Calculated properties

At the DFT-PBEsol level, an ultrathin sheet of SnZrHfSe₆ (R3) (2-layer-thick film) shows a valence band maximum below the vacuum level of 5.82 eV.